formula	space group	functional	modulus of rigidity (G) [GPa]	tensile modulus [GPa]
ZrTiMo	Imma	r2SCAN	37	101
ScZr₃	Pm3̄m, cubic	r2SCAN	35	91
Sr₃Rh₂Sb₂	Pbcm, orthorhombic	r2SCAN+rVV10	34	85
Mg2HgCdS4	Pc	r2SCAN+rVV10	17	47
Ba5V5O14	P-3m1	r2SCAN	43	113
Dy₃Ir₃Ga₈	Immm, orthorhombic	r2SCAN	61	156
Sn₃GeTe₄	R3m, rhombohedral	r2SCAN+rVV10	23	58
TiCu₃Al₂	P6₃/mmc, hexagonal	r2SCAN	67	174
InGaS3	Cmc21	r2SCAN+rVV10	18	48
Ca₂Pd₄Al₃	Cmce, orthorhombic	r2SCAN+rVV10	35	93
Tm7TiTa8C16	P-1	PBEsol	179	431
CaCuSb	P6₃/mmc, hexagonal	r2SCAN	39	96